DFT results

ZrO₂ (polar orthorhombic, No. 29) doped with La and Nb on 6.25% and 6.25% of the cation sites respectively, (001) film at 0% biaxial strain, one quasi-random Zr28La2Nb2O64 cell, uniform polarization reversal with the polar and spacer layers swapping roles; r²SCAN+rVV10; mean anion–cation relative displacement: 0.557 Å; path-averaged effective charge of an anion: -1.98 e